First-principles data

ordered Hf0.5Zr0.5O2 in Pc, monoclinic, N_O–W_Hf complex, ordered alloy, ground-state structure in each charge state by DD-r2SCAN (remark: not checked against measurements) -> minimum principal component of the elastic dipole tensor, charge state +1, Fermi level at the valence band maximum (positive for expansion) -7.8 eV, elastic dipole tensor, middle principal component, q = +1, EF at VBM, positive if the defect expands the lattice -5.2 eV, elastic dipole tensor, max. principal value (q = +1, EF at VBM, > 0 for expansion) 0.7 eV
bixbyite In2O3 in Ia-3, C on O's site next to Ti on In's site, in its lowest form at each charge by HSE06 (remark: the supercell may bias an open shell's anisotropy; not checked against measurements) -> minimum principal component of the elastic dipole tensor, charge state +2, Fermi level at the valence band maximum (positive for expansion) -2.9 eV, elastic dipole tensor, middle principal component, q = +2, EF at VBM, positive if the defect expands the lattice -0.5 eV, elastic dipole tensor, max. principal value (q = +2, EF at VBM, > 0 for expansion) 4.9 eV
α-quartz GeO2 in P3_121, trigonal, Hf_Ge–Va_O complex, lowest-energy configuration for each charge state by HSE06 (remark: not checked against measurements) -> minimum principal component of the elastic dipole tensor, charge state +2, Fermi level at the valence band maximum (positive for expansion) -4.2 eV, elastic dipole tensor, middle principal component, q = +2, EF at VBM, positive if the defect expands the lattice -0.4 eV, elastic dipole tensor, max. principal value (q = +2, EF at VBM, > 0 for expansion) 8.5 eV
zinc blende GaAs, Te_As–Va_Ga complex, lowest-energy configuration for each charge state by HSE06 (remark: the spin is unsure) -> lowest eigenvalue of the elastic dipole tensor in charge state 0 (positive for lattice expansion) -2.2 eV, intermediate principal elastic dipole component, charge 0 (sign convention: positive = expansive) -1.9 eV, highest principal component of the elastic dipole tensor, P_max (charge state 0, positive for expansion of the host) 2.0 eV